Calculated properties

r2SCAN meta-GGA run on Fe2BeO4 in Fd-3m finished: modulus of rigidity (G) = 109 GPa, Young's modulus of elasticity = 275 GPa